DFT results

Q: What does transition-state theory on r2SCAN+rVV10 give for the reaction 2 N (adatoms) → N2(g) (desorption of a group V dimer) at two adatoms in neighbouring hollows (bare N and bare N) on clean GaN(0001) with N adatoms, strained by −3.0% in its plane (not counting the cost of moving one adatom there from the 2×2 pattern, 0.99 nm² cell) (remark: not checked against measurements; a spin crossing wasn't calculated; its electronic state is in doubt; the forward barrier counts from a state in which a bond has already changed)?
A: The log10 of the rate coefficient in s⁻¹ for the barrier crossing out of an intermediate at 700 °C is -1.3, the log10 of the rate coefficient in s⁻¹ for the barrier crossing out of an intermediate at 900 °C is 1.3 and the log10 of the rate coefficient in s⁻¹ for the barrier crossing out of an intermediate at 1100 °C is 3.2.